First-principles data

PtPd$_6$Cu (space group Fm$\bar{3}$m) by v2-sregTM → electronic density of states near the Fermi level (within about 0.4 eV) 1.363 states/eV per atom